formula, space group, case, functional, remark, result
α-Al2O3, R-3c, "La on Al's site next to Zr on Al's site, charge +1, atom: O with 2 Al at 1.86 to 1.87 Å, 1 Zr at 2.09 Å and 1 La at 2.54 Å, 2.1 Å from the defect", DFT (r2SCAN), -, Bader charge of O (ground state) -1.53 e; change in the Bader charge of O (from the perfect crystal) 0.14 e
isolated slab with 8 metal-atom layers built from bulk P21/c Hf₀.₅Zr₀.₅O₂ in the (011) orientation, -, "Hf planes alternating with Zr planes, NH₃ coverage: 1 per 38 Å² cell on each face", LDA on r2SCAN+rVV10 geometries, not checked against measurements, "surface energy (mean of both faces, relative to the crystal and free NH3 at 0 K) 0.95 J/m2; energy relative to the bulk monoclinic (P21/c) phase and free NH3 at 0 K 277.7 meV per cation; energy change from the bare film (per NH3 taken up, negative if favorable) -1.901 eV"
vacant oxygen site near the boundary between the Al₂O₃ overlayer and indium-terminated InP(001), -, "2.5 Å into the amorphous Al2O3 from interface 1, the upper cation-terminated (001) face of InP against Al2O3, total charge +1, reaction: H in the O vacancy → the vacancy + H on a nearby anion", r2SCAN + transition-state theory with a kT/h prefactor, one path at one site in one model; not checked against measurements, log10 of the zero-point-corrected forward rate per second (at 125 °C) -8.3; log10 of the zero-point-corrected forward rate per second (at 400 °C) 0.6
step in which adsorbed Hf(NH₂)Br₃ and adsorbed H react to give adsorbed Hf(NH₂)Br₂ and adsorbed HBr on Hf/N-terminated HfN(100), -, -, rev-vdW-DF2, "this method missed its lab check; a lower path, on which other bonds change too, may exist; freeing the products takes more than this barrier; a reactant or product has no intact minimum", activation barrier from the separately adsorbed reactants 3.20 eV
overall reaction Rh(CH₂CHCH₂)₃(g) + (3/4) (CH₃)₃CNH₂(g) → Rh(s) + (45/16) CH₃C(CH₂)CH₃(g) + (3/4) HCN(g), -, -, CCSD(T) with measured sublimation enthalpies, -, reaction enthalpy at 298 K -1.07 eV
amorphous In-Ga-O with In:Ga = 1:5, -, "O atom (of a hydroxyl; neighbours Ga at 1.82 Å (which has 4 O), Ga at 2.05 Å (6 O); H at 0.980 Å; 0.98 Å from the defect) at interstitial H (charge -1; as a hydroxyl; nearest metals Ga at 2.3 Å, Ga at 2.6 Å, In at 2.7 Å, Ga at 2.8 Å and Ga at 3.1 Å)", LAK ΔSCF on r2SCAN geometries, "a learned potential made the glass; metals trap two of the electrons, and in HSE06 such forms are almost never as stable as charge +1; without the cell's charged background, about 0.2 eV higher per unit of positive charge", core-level O 1s binding-energy shift (relative to its element's mean in the defect-free film) 1.79 eV
reaction SiH* → H* + Si* on Si-terminated Mo3Si(110) precovered with 4.4 Cl per nm², -, slab cell with a surface area of 1.35 nm², rev-vdW-DF2, not checked against measurements, reaction energy (each species adsorbed separately) 0.22 eV
amorphous SiO₂ bearing 4.1 OH groups per square nanometer, -, "Si atom (in F2Si; bonded to 2 F, and to 2 O of the surface) of the adsorbed product of the step O-H* + O-SiF3* → (O)2SiF2* + HF (earlier: SiF4 binds at O-H and loses F as HF), at a coverage of 0.69/nm²", PBEsol ΔSCF on r2SCAN+rVV10 geometries, "not checked against measurements; one small patch, and a learned potential made the glass; the surface is metastable, as it has a lower form; the product may have lower forms", core-level Si 2p3/2 binding-energy shift (relative to Si bonded to 4 F in gaseous SiF4) -1.80 eV
Σ7 (0001) twist grain boundary in hcp Ti, -, -, DFT (r2SCAN), not checked against measurements; r2SCAN puts another bulk phase lower, work of separation 3.56 J/m²
Ga3AlP4, P-43m, "interstitial Si, an ordered alloy, with the pure elements as reservoirs", r2SCAN with HSE06 band edges, a lower state may be missing; the guest may have taken a host atom's site; not checked against measurements, formation energy with Fermi level in mid gap 4.52 eV; most stable charge with Fermi level in mid gap 0.00 e
"freestanding (001)-oriented ZrO₂ thin film 6 cation layers thick, cut from the ferroelectric orthorhombic Pca2_1 phase", -, "1 Sn_Zr per 1×2 surface cell (53 Å²) in cation layer 1 from the P+ surface, 2 × (OH⁻ on P+, H⁺ on P−) adsorbed per cell, polar axis ∥ [001]", r2SCAN+rVV10, not checked against measurements, solution energy (taking up rutile SnO2 and giving off monoclinic ZrO2) -0.086 eV per Sn
"amorphous multicomponent oxide with In, Ga and Zn cations in a mole ratio of 2:3:1", -, "In atom (bonded to 6 O; 3.28 Å from the defect) at an O vacancy (charge 0; the missing O was bonded to 1 In, 1 Ga and 2 Zn; nearest metals Ga at 1.3 Å, Zn at 1.8 Å, Zn at 1.9 Å, In at 2.4 Å and In at 3.3 Å)", DFT (r2SCAN), not checked against measurements; a learned potential made the glass; with the core hole its sign may differ, initial-state In 1s binding-energy shift (relative to its element's mean in the defect-free film) -0.72 eV; initial-state In 1s binding-energy shift (relative to the same atom without the defect) -0.83 eV